At the r2SCAN+rVV10 level, the reaction Si2H6(g) + Cl* → SiH3* + SiH3Cl(g) (exchange with a surface group; the two bonds swap partners) at a surface Ge atom next to Si on Cl-passivated Si(001)-(2×1) (surface supercell of 2.36 nm²) (remark: not checked against measurements; includes a rearrangement after desorption) shows a desorption energy of the gaseous product of -0.12 eV.
At the hybrid DFT (HSE06) level, v_Si in sinoite (disilicon dinitride oxide) (total magnetic moment 1 μB for q = -3 and 0 μB for q = -4) (remark: an unsure charge correction; such energies were too low in their lab check) shows a vertical photoluminescence energy for electron capture at charge -3 of 1.17 eV, an E_abs for electron photoemission to the conduction band from q = -4 (vertical) of 3.01 eV, a vertical emission energy for recombination of a valence band hole with the defect in charge state -4 of 3.58 eV and a vertical valence-band-to-defect transition energy, initial charge -3 of 5.43 eV.
At the DFT (r2SCAN) level, yttrium tritelluride in Cmcm, No. 63 (r2SCAN-optimized geometry with lattice parameters a < c < b) (remark: without dispersion, so weakly bound layers or chains may lie too far apart) shows a G/A (ballistic) across (111) of 0.404 ×10¹⁵ S/m².
According to LAK on r2SCAN geometries, an O atom (bonded to 4 Zn; 3.73 Å from the defect) at interstitial H (charge +1; as a hydroxyl; nearest metals Zn at 2.2 Å, Zn at 2.4 Å, Zn at 2.5 Å, In at 2.6 Å and In at 2.7 Å) in amorphous ternary oxide containing indium and zinc in a mole ratio of 1 to 1 (remark: such values missed their lab check; a learned potential made the glass; includes a lasting rearrangement of the glass) has an oxygen-17 quadrupolar coupling C_Q of -2.26 MHz.
According to PBEsol + transition-state theory with r2SCAN vibrations, titanium disilicide in Cmcm, No. 63 (Ti-rich by 0.2 at.%) (remark: the same calculation in r2SCAN missed its lab check on diffusion in compounds; leaves out a mechanism that could be faster; a lower path may exist) has an Arrhenius activation energy of the c-axis mass-transport diffusion coefficient of Ti (not the tracer coefficient) at 300 °C of 5.14 eV, a log10 D_Ti (cm²/s) at 100 °C, ∥ c, net transport, not tracer of -67.1, a log10 D_Ti (cm²/s) at 300 °C, ∥ c, net transport, not tracer of -42.9 and a log10 D_Ti (cm²/s) at 400 °C, ∥ c, net transport, not tracer of -36.2.
At the DFT (r2SCAN) level, the Σ61 (11 1 0)[001] symmetric tilt grain boundary in bcc Mo (remark: this method missed its lab check) shows a grain-boundary energy γ_GB of 1.396 J/m² and an interfacial excess volume per unit area of 0.13 angstrom.
According to r2SCAN + T-matrix and Boltzmann transport, interstitial Cu in MgO in Fm-3m (charge +1, no free-carrier scattering, 1e20 defects/cm³) (remark: this method missed its lab check on dopants that give free carriers; the defect's scattering is probably a little low; rough, as an atom is too loosely held to be harmonic) has an average defect scattering rate of 2 THz phonons from the force-constant difference alone of 1200 ns⁻¹, an average defect scattering rate of 3 THz phonons from the force-constant difference alone of 570 ns⁻¹, an average defect scattering rate of 4 THz phonons from the force-constant difference alone of 310 ns⁻¹, an average defect scattering rate of 6 THz phonons from the force-constant difference alone of 320 ns⁻¹, an average defect scattering rate of 8 THz phonons from the force-constant difference alone of 180 ns⁻¹ and an average defect scattering rate of 12 THz phonons from the force-constant difference alone of 290 ns⁻¹.
At the rev-vdW-DF2 on r2SCAN+rVV10 geometries level, a single Bi adatom on free-standing monolayer h-BN containing a B monovacancy with its 3 edge atoms substituted by O (remark: not checked against measurements; assumes that the spin changes freely) shows a through-plane migration barrier across the sheet from the landing site of 5.54 eV.
According to ωB97M-V/SMD//B3LYP-D4 with no outer waters, the binding of Cl⁻ to [GeCl₅(H₂O)]⁻ in water to give [GeCl₆]²⁻ and H₂O (remark: this method missed its lab check; the method's mean absolute error on like measurements is 8.1 log units) has a log K for binding at 25 °C of 2.0 and a standard reaction free energy ΔG° at 25 °C of -11.5 kJ mol⁻¹.
At the DD-PBE0 level, the H₂ interstitial in melt-quenched amorphous InGaZnO₄ (quench rate: 270 K/ps) (Fermi energy at the conduction band edge, relative to gaseous H₂) (remark: a learned potential made the glass; not checked against measurements) shows a standard deviation σ of the defect formation energy over sites neighbouring voids for intact H₂ in the 0 charge state of 0.12 eV.
According to DFT (r2SCAN), the SSSF (4,2) on (0001) in silicon carbide in P6₃mc, No. 186 (6H polytype, Zhdanov notation read towards the Si face, fault repeat distance 45 Å) (remark: not checked against measurements) has a calculated E_g without the fault of 2.395 eV.
At the LC-ωPBE-D3(BJ)/SMD//B3LYP-D4 level, the aqueous cleavage of the Ge-Ge bond of Ge(GeH3)(OH)2-GeH3 (a cluster model of germanium) by acid hydrolysis with H3O⁺ (1 M etchant, +3 explicit H2O, direct reaction, no adduct formed) (remark: this method missed its lab check; probably too high, as the hydronium must stay beside the bond) shows a ΔG of the reactant complex vs. separated reactants (25 °C) of 16.5 kJ mol⁻¹, a Gibbs energy of the transition state relative to the separated reactants (Ge-O forms, Ge-Ge breaks and H transfer, 25 °C) of 193.1 kJ/mol and a relative Gibbs energy of the post-reaction complex (25 °C, separated reactants as zero) of 21.2 kJ mol⁻¹.
According to DFT-PBEsol, gallium arsenide in F4̄3m, No. 216 (uniaxial tension along [111] superimposed on a constant hydrostatic tensile stress of 2 GPa, other stress components relaxed, stress and strain relative to the hydrostatic state) (remark: not checked against measurements) has an ideal tensile strength (first maximum of the true stress) of 10.5 GPa and an engineering tensile strain at peak stress of 15 %.
At the r2SCAN+rVV10//rev-vdW-DF2 level, the dissociation of adsorbed HCOOH into adsorbed HCOO and H on F-precovered Ir(111) (11.6 F atoms per nm²) (A = 1.03 nm²) (remark: the same calculation in rev-vdW-DF2 missed its lab check on clean surfaces' barriers; the barrier may be too high, as the path starts above the reactants' lowest state; any barrier to entering the layer is left out) shows a transition-state energy referenced to the vapour-phase reactant of -1.02 eV.
At the a collision-limit estimate on ωB97M(2)//PBE0-D3(BJ) level, the gas-phase reaction Mg(guan)2 → Mg(guan) + guan (guan: N,N'-diisopropyl-2-dimethylamidoguanidinato) (remark: not checked against measurements) shows a log₁₀ of the upper-bound high-pressure-limit rate coefficient in s⁻¹ at 200 °C of -26.6, a log₁₀ of the upper-bound high-pressure-limit rate coefficient in s⁻¹ at 300 °C of -18.2 and a log₁₀ of the upper-bound high-pressure-limit rate coefficient in s⁻¹ at 400 °C of -12.3.
According to DFT-PBEsol, wurtzite AlN co-doped with Ca (4.17% of cation sites) and Ti (4.17% of cation sites) (zero stress, one Al₄₄Ca₂Ti₂N₄₈ special quasirandom structure (SQS)) has a clamped static relative permittivity perpendicular to the c axis of 8.85 and a low-frequency dielectric constant for E ∥ c, clamped cell of 10.78.
According to r2SCAN+rVV10, the reaction MoO2Cl2 → MoO2Cl* + Cl* at a full inhibitor layer of 1,2,4-triazole (bound by triazole → C2H2N3* + ½ H2; 5.6 per nm²), less one molecule per cell, on clean TiN(100) surface (supercell area of 1.78 nm²) (remark: its electronic state is in doubt) has a Mo–Cl distance of the forming or breaking bond in the activated complex of 2.66 angstrom and a Cl–Ti distance of the forming or breaking bond in the activated complex of 2.90 angstrom.
At the ωB97X-D3(BJ) level, the gas-phase reaction Ru(C2H5)Cp(CO)2 + Si(OH)(NH2)3 → Ru(OSi(NH2)3)(C2H5)(CO)2 + CpH (second reactant: a molecular model of a silanol on nitride; surface modeled: silicon nitride) shows a bond length r(Ru–C) (reactant 1, reacting bond) of 2.25 angstrom, a Mayer bond order of the first reactant's reacting ruthenium–carbon bond of 1.82, a Ru Hirshfeld charge (first reactant) of 0.33 e, a length of the reacting H–O bond in the second reactant of 0.96 angstrom and a Mayer bond order of the second reactant's reacting hydrogen–oxygen bond of 0.94.
According to r2SCAN on r2SCAN+rVV10 geometries, a free-standing (100) film of 4 cation layers cut from polar orthorhombic (Pca21) ZrO2 (polar axis c, with 2 H2O taken up on each face per 26 Å² cell) (remark: the same calculation in r2SCAN+rVV10 missed its lab check) has a surface energy per unit area (mean of both faces, relative to the crystal and free H2O at 0 K) of -0.13 J/m² and a ΔE_ads per H₂O vs. the bare slab (exothermic if negative) of -1.623 eV.
According to r2SCAN+rVV10//rev-vdW-DF2, CH₂C(C)CH* + O* -> CH₂C(C)C* + OH* on Ru (0001) (remark: not checked against measurements) has a ΔE of reaction with adsorbates at infinite separation of 0.94 eV.
At the HSE06//r2SCAN+rVV10 level, the reaction O(surface) + F2(g) → 2 F(surface) + 1/2 O2(g) on amorphous Al₂O₃ with F (rearranged, 5.4 O replaced per nm², 2 F added per O removed) (cell area 1.11 nm²) (remark: not checked against measurements; a rebuilt layer, which a real surface needn't reach; one patch of a glass that a learned potential made) shows a cumulative average reaction energy up to this coverage, starting from zero of -4.49 eV.
At the DFT-PBEsol level, anatase-type TiO₂ with Zr occupying 1 of the Ti sites in 8 formula units ((101) film at -2% biaxial strain, space group Cm, the ideal anatase cell's axes, single domain at 0 K and fixed strain) (remark: the same calculation in r2SCAN+rVV10 missed its lab check; the cell is polar, so this may be a frozen ferroelectric's response; r2SCAN+rVV10 missed a lab check of how strain shifts anatase's soft mode) shows an out-of-plane induced polarization at 1 MV/cm (softer sense) of 8.55 μC/cm² and an energy-storage density W at 1 MV/cm normal to the film in the softer sense of 4.73 J/cm³.
At the rev-vdW-DF2//r2SCAN+rVV10 level, the reaction O-H* + HfCl4 → O-HfCl3* + HCl at a full inhibitor layer of bis(dimethylamino)dimethylsilane (bound by SiMe2(NMe2)2 + H* → SiC4H12N* + C2H7N; 2.0 per nm²), less one molecule per cell, on a-TiO₂ slab with 4.1 surface OH per nm² (supercell area of 1.46 nm²) (remark: not checked against measurements; from a constrained structure, not a true saddle; one patch of a glass that a learned potential made) shows a ΔE_TS (vs. separated reactants) of -1.17 eV, an energy barrier with respect to the adsorbed state of 0.35 eV and an inhibitor-induced shift in transition-state energy (inhibited minus uninhibited surface, each at its best site) of 0.00 eV.
At the r2SCAN+rVV10 level, HfO₂ (Pca2₁) ((011)-oriented film, -3% biaxial strain) shows an average transverse effective charge Z*_T of Hf of 5.21 e and an average transverse effective charge Z*_T of O of -2.61 e.